Calculated properties

bare RuAl(110), W atom (bonded to 6 Cl) of intact adsorbed WCl6, coverage 1.00 per nm² / PBEsol ΔSCF on r²SCAN+rVV10 geometries (remark: its lab check passed, but had no case like this; its calibration, in a metal, may not carry over; at best metastable, as a reacted form is lower; less sure for a transition metal in a compound) / Fermi-referenced W 4f7/2 XPS binding energy calibrated to a single measured peak: 32.61 eV
clean W(110), surface W atom (bonded to 10 W, and to 2 O and Ru of the adsorbate; 0.1 Å above the adsorbate-free surface's top heavy atom) beside reacted RuO4 (split into Ru (on W) and 4 × O (on W)), surface concentration Γ = 0.88 nm⁻² / RPBE ΔSCF on r²SCAN+rVV10 geometries (remark: its lab check passed, but had no case like this; other products may be lower) / Fermi-referenced W 4f7/2 XPS binding energy calibrated to a single measured peak: 31.84 eV / W 4f7/2 relative binding energy (substrate line set to zero): 0.45 eV
clean Rh(111), W atom (in C4O4W; bonded to 4 C, and to 3 Rh of the surface) of reacted W(CO)6 (split into C4O4W (on Rh) and 2 × CO (on Rh)), surface concentration Γ = 1.01 nm⁻² / RPBE ΔSCF on r²SCAN+rVV10 geometries (remark: its lab check passed, but had no case like this; its calibration, in a metal, may not carry over; other products may be lower; less sure for a transition metal in a compound) / Fermi-referenced W 4f7/2 XPS binding energy calibrated to a single measured peak: 30.95 eV
orthorhombic Hf0.5Zr0.5O2 between W(001) electrodes with 6.0 more O per nm², W atom (bonded to 1 H at 1.97 Å, 2 O at 2.00 to 2.60 Å and 6 W at 2.68 to 3.29 Å; bonded to the added H; in the electrode's outer plane that the polarization points towards) at H on O's site (1.1 Å outside the electrode's outer plane that the polarization points towards) in a stack / r²SCAN ΔSCF (remark: atoms' shifts narrowly missed their lab check; one small model of the interface; the stack has a lower, rebuilt form; includes a wider rearrangement of the stack) / XPS binding energy of W 4f7/2 with respect to the Fermi level, calibrated to a single experimental line: 31.29 eV / W 4f XPS chemical shift from the mean line of the electrode interior in the defect-free stack: 0.31 eV
amorphous InGaZnO$_4$ bearing 6.9 OH groups per square nanometer, W atom (bonded to 6 F, and to O of the surface) of intact adsorbed WF6, surface concentration Γ = 0.86 nm⁻² / PBEsol ΔSCF on r²SCAN+rVV10 geometries (remark: its lab check passed, but had no case like this; one small patch, and a learned potential made the glass; the surface is metastable, as it has a lower form; its calibration, in a metal, may not carry over; a bond of the surface opens; less sure, as electrons probably drifted into a level that the hole pulls down; functionals disagree widely; less sure for a transition metal in a compound) / W 4f7/2 core-level binding energy (CLBE, from the surface's pre-adsorption vacuum level, aligned to one measured peak): 41.04 eV
clean Mo(110), W atom (in Cl4W; bonded to 4 Cl, and to 3 Mo of the surface) of the adsorbed product of the step WCl5 → WCl4* + Cl*, surface concentration Γ = 0.89 nm⁻² / RPBE ΔSCF on r²SCAN+rVV10 geometries (remark: its lab check passed, but had no case like this; its calibration, in a metal, may not carry over; the product may have lower forms; less sure for a transition metal in a compound) / Fermi-referenced W 4f7/2 XPS binding energy calibrated to a single measured peak: 31.57 eV
bare monoclinic WO3(001), surface W atom (bonded to 5 O; 2.4 Å below the surface's top heavy atom; one of 4 alike) / HSE06 ΔSCF on r²SCAN+rVV10 geometries (remark: its lab check passed, but had no case like this; its calibration, in a metal, may not carry over; functionals disagree widely; less sure for a transition metal in a compound) / W 4f7/2 binding energy (referenced to the vacuum level, calibrated to one measured line): 42.62 eV
bare α-Al2O3(0001), W atom (in F4W; bonded to 4 F, and to 3 O of the surface) of reacted WF6 (split into F4W (on Al and O) and 2 × F (on Al)), coverage 0.73 per nm² / r²SCAN ΔSCF on r²SCAN+rVV10 geometries (remark: its lab check passed, but had no case like this; its calibration, in a metal, may not carry over; other products may be lower; less sure, as electrons probably drifted into a level that the hole pulls down; functionals disagree widely; less sure for a transition metal in a compound) / W 4f7/2 core-level binding energy (CLBE, from the surface's pre-adsorption vacuum level, aligned to one measured peak): 42.30 eV